Computed values

* Ta₃N (C2/m), partner: MgO(001), face: (1 0 0): r2SCAN+rVV10 r2SCAN+rVV10 work of adhesion to MgO(001) 2.05 J/m^2, wetting ratio W_ad/2γ with MgO(001) (r²SCAN+rVV10) 0.28
* AlGaSb₂(110) covered by silver: r2SCAN with HSE06 band edges (remark: this method failed a lab check: a barrier's change between two contacts on one III–V crystal; this method failed a lab check: a barrier's change between two nitrides or other such compounds on Si or Ge) E_c − E_F at the interface 0.530 eV, E_F − E_v at the interface 0.318 eV
* film of P6₃/mmc vanadium aluminum carbide (0001) on P6₃mc gallium nitride (11-20): r2SCAN+rVV10 with HSE06 band edges (remark: this method failed a lab check: a barrier's change between two metals on one substrate) E_c − E_F at the interface 0.262 eV, E_F − E_v at the interface 2.94 eV
* TaCrBe (Imma): PBEsol bulk modulus K 213 GPa
* nickel(001)/alumina(01−12) (corundum type) interface: r2SCAN+rVV10 with HSE06 band edges E_c − E_F at the interface 4.18 eV; vs experiment: Ni on Al2O3: Schottky barrier for electrons = 3.5 eV (approximate, MOCVD film on GaN, reverse bias -1 V, thermal I-V activation energy)
* P6₃/mmc vanadium aluminum carbide (0001)/P6₃/mmc potassium antimonide (0001) interface: r2SCAN+rVV10 smallest cross-interface atomic separation 3.00 angstrom, interface dipole Δ 2.98 eV
* Fm-3m barium fluoride (110)/I-42d silver aluminum selenide (101) interface, fit 2: r2SCAN+rVV10 work of separation 0.627 J/m^2, smallest cross-interface atomic separation 1.73 angstrom, interface dipole Δ -1.84 eV
* CdI2 on BiOI: r2SCAN+rVV10 E_b 9.99 meV/Å², interlayer spacing 3.80 angstrom, interface dipole Δ -0.0200 eV